First-principles data

With optB88-vdW, we obtain for a neutral strontium vacancy defect (Vac_Sr) (site 1 of 2) in rhombohedral strontium bismuth oxide (SrBiO3) (R3, no. 146) (30-atom supercell, referenced to the pure elements) (remark: doubtful: it includes the strain energy of another functional's geometry) a defect formation energy of 8.3 eV. With HSE06, we obtain for a neutral cobalt vacancy defect (Vac_Co) in C15 Co2Sc (Sc-rich case, periodic cell with 24 atoms) (remark: doubtful: it includes the strain energy of another functional's geometry) a defect formation energy of 0.5 eV. With r²SCAN+SOC, we obtain for a neutral Mo interstitial in Ti7MoCN3 (Cm) (36-atom cell, from the pure elements) (remark: doubtful: it includes the strain energy of another functional's geometry) a defect formation energy of 4.0 eV. With r²SCAN, we obtain for a neutral aluminum vacancy defect (Vac_Al) in tetragonal Ti-Al-Sn compound Ti2AlSn (P4/mmm, no. 123) (32-atom supercell, referenced to the pure elements) a defect formation energy of 1.9 eV. Calculations on a neutral silver vacancy defect (Vac_Ag) in monoclinic Ba-Rh-Pt-Ag compound Ba8RhPtAg2 (P2/m, no. 10) (24-atom supercell, referenced to the pure elements) with r²SCAN yield a defect formation energy of 0.3 eV. With LDA, we obtain for a neutral hydrogen vacancy defect (Vac_H) (next to 6 Rb) in cubic ordered Rb0.75K0.25H (Pm-3m, no. 221) (32-atom supercell, referenced to the pure elements) (remark: doubtful: it includes the strain energy of another functional's geometry) a defect formation energy of 1.1 eV. With HSE06, we obtain for neutral antisite iodine on the lead sublattice (I_Pb) (8-fold site) in orthorhombic F7IPb4 (Cmcm, no. 63) (24-atom supercell, referenced to the pure elements) (remark: doubtful: the cell's symmetry or starting geometry may have kept it from a lower structure) a defect formation energy of 6.4 eV. With PBEsol, we obtain for a neutral oxygen interstitial (O_i) in cubic potassium tantalum tin oxide (K2TaSnO6) (Fm-3m, no. 225) (30-atom supercell, referenced to the pure elements) a defect formation energy of 1.6 eV. With HSE06, we obtain for a neutral Ba-on-Na antisite in Na3Ba3AsSb2 (P-62m) (27-atom cell, from the pure elements) (remark: doubtful: it includes the strain energy of another functional's geometry) a defect formation energy of 0.6 eV. With PBEsol, we obtain for a neutral Ge vacancy in YTiGe (I4/mmm) (30-atom cell, from the pure elements) a defect formation energy of 3.5 eV. Calculations on a neutral P vacancy in Ta5Ni4P4 (P-1) (26-atom cell, from the pure elements) with r²SCAN yield a defect formation energy of 3.9 eV. Calculations on a neutral oxygen vacancy defect (Vac_O) (site 2 of 6) in rhombohedral cadmium indium aluminum oxide (Cd3InAlO6) (R3m, no. 160) (33-atom supercell, referenced to the pure elements) with SevenNet-l3i5 (machine-learned potential) yield a defect formation energy of 2.2 eV. With r²SCAN+D4, we obtain for a neutral mercury vacancy defect (Vac_Hg) (site 3 of 3) in trigonal ordered Hg0.375Zn0.625S0.625Se0.375 (P3m1, no. 156) (48-atom supercell, referenced to the pure elements) a defect formation energy of 1.1 eV. With PBEsol, we obtain for a neutral antimony vacancy defect (Vac_Sb) (site 1 of 5) in monoclinic Ga6PSb5 (Pm, no. 6) (24-atom supercell, referenced to the pure elements) a defect formation energy of 2.5 eV. Calculations on a neutral H interstitial in ZrTiMoIr (F-43m) (32-atom cell, from the pure elements) with r²SCAN+SOC yield a defect formation energy of -0.1 eV. With r²SCAN, we obtain for a neutral carbon vacancy defect (Vac_C) in orthorhombic chromium manganese carbide (CrMn2C) (Cmcm, no. 63) (24-atom supercell, referenced to the pure elements) a defect formation energy of 0.8 eV. Calculations on neutral antisite indium on the platinum sublattice (In_Pt) in tetragonal Sr-Mg-Pt-In compound SrMg2PtIn (I4mm, no. 107) (25-atom supercell, referenced to the pure elements) with optB86b-vdW (remark: doubtful: it includes the strain energy of another functional's geometry) yield a defect formation energy of 1.4 eV. With HSE06, we obtain for a neutral indium vacancy defect (Vac_In) in orthorhombic AlBInSb3 (Imm2, no. 44) (30-atom supercell, referenced to the pure elements) (remark: doubtful: it includes the strain energy of another functional's geometry) a defect formation energy of 1.2 eV. With r²SCAN, we obtain for a neutral As vacancy in Ti2NAs (R3m) (28-atom cell, from the pure elements) a defect formation energy of 2.2 eV. With PBEsol, we obtain for a neutral aluminum vacancy defect (Vac_Al) (site 3 of 3) in rhombohedral ordered Ga0.25Al0.75As0.5Sb0.5 (R3m, no. 160) (32-atom supercell, referenced to the pure elements) (remark: doubtful) a defect formation energy of 2.2 eV. With PBEsol, we obtain for a neutral antimony vacancy defect (Vac_Sb) (site 1 of 2) in rhombohedral As4In7PSb2 (R3m, no. 160) (42-atom supercell, referenced to the pure elements) (remark: doubtful: it relaxed to a cell whose proportions differ from the given one's by over 8%) a defect formation energy of 1.3 eV. With r²SCAN, we obtain for a neutral gallium vacancy defect (Vac_Ga) in orthorhombic ordered In0.5Ga0.5As (Pmc21, no. 26) (32-atom supercell, referenced to the pure elements) a defect formation energy of 3.7 eV. Calculations on a neutral tin vacancy defect (Vac_Sn) in trigonal Y-Ni-Ga-Sn compound Y3NiGa3Sn2 (P31m, no. 157) (27-atom supercell, referenced to the pure elements) with r²SCAN yield a defect formation energy of 1.5 eV. With r²SCAN, we obtain for a neutral silver vacancy defect (Vac_Ag) (site 3 of 4) in monoclinic Ag-Al compound Ag2Al (Cm, no. 8) (Al-rich case, periodic cell with 36 atoms) a defect formation energy of 0.7 eV.